Formula & Symmetry & Case & Method & Result & experiment \\
\hline
Rh$_{3}$SnB & Pm$\bar{3}$m & - & DFT-r2SCAN & density 10.47 g/cm³; cohesive energy 5.55 eV/atom; states at Fermi level 0.30 per eV per atom & - \\
BaV$_{2}$As$_{2}$ & I4/mmm & - & DFT-PBEsol & density 6.35 g/cm³; states at Fermi level 0.67 per eV per atom & - \\
CrCl$_{2}$ & P$\bar{4}$m2 & - & r²SCAN+rVV10 & density 2.82 g/cm³; energy above competing phases 185 meV/atom; cohesive energy 3.39 eV/atom; states at Fermi level 0.01 per eV per atom & CrCl2 (Pnnm): density 2.88 g/cm³ (298 K), cohesive energy 3.58 eV per atom (heats of formation) \\
Pt$_{3}$B$_{2}$ & R$\bar{3}$c & no spin & r²SCAN+rVV10 & density 16.56 g/cm³; cohesive energy 6.43 eV/atom; states at Fermi level 0.129 per eV per atom & - \\
ThPt & Pm-3m & - & DFT-PBE & density 14.81 g/cm³; energy above competing phases 224 meV/atom; cohesive energy 6.89 eV/atom; states at Fermi level 1.15 per eV per atom & - \\
RbBa$_{3}$(N$_{3}$)Te$_{3}$ & P2/m & - & DFT-r2SCAN & density 4.31 g/cm³; energy above competing phases 19 meV/atom; cohesive energy 4.13 eV/atom & - \\
Hf3Nb2B6 & Cmmm & - & DFT-r2SCAN & density 10.31 g/cm³; energy above competing phases 9 meV/atom; cohesive energy 7.17 eV/atom; states at Fermi level 0.25 per eV per atom & - \\
Ca$_{3}$Cu$_{2}$P$_{2}$S & R$\bar{3}$m & - & r²SCAN+rVV10 & density 3.67 g/cm³; energy above competing phases 4 meV/atom; cohesive energy 4.50 eV/atom & - \\